DFT results

Crystal; Symmetry; Method; Average Ag Bader charge [e]; Average Zn Bader charge [e]; Average As Bader charge [e]; Average S Bader charge [e]
AgZnAsS3; Cc; DFT-r2SCAN; 0.45; 0.96; 0.90; -0.77